Simulation summary

the aqueous oxidation of the Si-Ge bond of Si(GeH3)(OH)2-GeH3 (a cluster model of SiGe) by HO2⁻ (no further explicit waters, etchant at 1 mol/L, multistep oxidation) was studied in r2SCAN-D4/SMD//B3LYP-D4 (remark: this method missed its lab check; the change with temperature is unreliable; with so few waters the barrier may be far off; ωB97M-V's barriers for Ge and SiGe are far above those from measured etch rates), where its log10 of the pseudo-first-order Eyring rate constant per bond in s⁻¹ at 80 °C and 1 mol/L etchant equals 7.3.

A surface In atom (bonded to 3 P, and to Si of the adsorbate; 0.2 Å below the adsorbate-free surface's top heavy atom) beside the adsorbed product of the step Si2Cl6 → SiCl3* + SiCl3* (SiCl3 = trichlorosilyl) on clean InP(110) (coverage 0.68 per nm²) was studied in PBEsol ΔSCF on r2SCAN+rVV10 geometries (remark: its lab check passed, but had no case like this; its calibration, in a metal, may not carry over; the product may have lower forms), where its In 3d5/2 core ionization energy (relative to the vacuum level of the surface with no adsorbate, calibrated using one experimental peak) equals 449.20 eV.